First-principles data

When NaB2NbO6 (No. 148) is calculated with evGW0@r2SCAN, the theoretical energy gap is 5.81 eV.
We ran DFT-PBEsol on LiCsI2 (No. 129) (-3% uniaxial strain along [001]) and found that its volume is 38.8 Å^3/atom.
We ran PET-OMat-S (machine-learned potential) on MgPb2S3 (No. 164) and found that its volume is 23.9 Å^3/atom.
When MgSiPSb (No. 9) is calculated with DFT-r2SCAN, the largest normal-mode wavenumber at the simulation cell's Brillouin-zone center is 457.6 cm^-1.
We ran DFT-PBEsol on LuAgZn2 (R-3m) (on the lattice of LaAgZn2) and found that its theoretical energy gap is 0.00 eV.
We ran DFT (LDA) on Zn2SrF6 (No. 12) (remark: doubtful: it includes the strain energy of another functional's geometry) and found that its formation enthalpy is -3.02 eV per atom.
We ran HISS on PbSe2 (No. 136) and found that its volume is 30.0 Å^3/atom.
When Mg6SO3Se2 (No. 1) (+3% biaxial strain in the (100) plane, other dimensions held) is calculated with DD-RSH-CAM, the theoretical energy gap is 3.37 eV.
We ran PET-OMat-S (machine-learned potential) on AlTiN2 (No. 141) and found that its formation enthalpy is -1.39 eV per atom.
When CaO2 (C2/c) (-4.5% biaxial strain in the (001) plane, other dimensions held) is calculated with DFT (LDA), the elastic strain energy is 45.47 meV/atom and the half-trace of the in-plane stress tensor (compression negative) is -15.42 GPa.
When Heusler SnPd2Sc is calculated with PET-OMAD-S (machine-learned potential), the formation enthalpy is -0.92 eV per atom.
When Ga5P4Sb (No. 160) (at 6 GPa) is calculated with DFT-r2SCAN, the volume is 20.4 Å^3/atom.
We ran DFT-HSE06 on Zn2SnRb2Te4 (No. 12) and found that its theoretical minimum direct energy gap is 1.423 eV.
We ran PET-OMat-S (machine-learned potential) on AgCuTa (No. 129) and found that its lowest zone-center optical phonon frequency (negative if imaginary) is 48.12 cm^-1.
We ran PET-MAD-S 1.6 (machine-learned potential) on CuAuV4C2 (No. 187) and found that its isotropic shear modulus μ (Hill approximation) is 77.84 GPa, its modulus of elasticity (Hill average) is 202.8 GPa, its C11 is 290.7 GPa, its C12 is 102.9 GPa, its C13 is 120.2 GPa and its C33 is 271.4 GPa.
We ran PET-MAD-S 1.6 (machine-learned potential) on Pb3MgS3Se (R3m) and found that its formation enthalpy is -0.90 eV per atom.